Calculated properties

When Ba₃MgO₄ [Cmmm] is calculated with SOGGA, the directional harmonic mean hole mass ⟨1/mh*⟩⁻¹ is 0.816 m_0.